formula  symmetry  system  method  remark  result
(0001) face of beta-Si3N4 carrying 6.0 NH2 sites and 6.0 NH sites per nm²  -  band of the rock of CH2 bonded to C and Si (mixed with the bend of NH bonded to two Si; rock of CH2 bonded to two C; the lower in wavenumber of 2 such; one mode per cell) at the reacting site after the step N-H* + Si(nPr)Cl3 → N-Si(nPr)Cl2* + HCl, simulation cell of 1.5 nm²  r²SCAN+rVV10  such values missed their lab check in r2SCAN+rVV10; the product may have lower forms; less sure, as it couples to atoms that were held  vibrational frequency in the harmonic approximation 681 1/cm
YPtSi  Pnma, No. 62  r2SCAN-relaxed structure, b < a < c  hybrid DFT (HSE06)  -  resistivity–mean free path product for transport along a, constant-λ approximation 22.7 ×10⁻¹⁶ Ω m²; ρ₀λ product along b (constant mean free path approximation) 11.0 ×10⁻¹⁶ Ω m²; ρλ along the c axis at constant λ 22.9 ×10⁻¹⁶ Ω m²; constant-mean-free-path ρλ (harmonic mean over the three principal axes) 16.8 ×10⁻¹⁶ Ω m²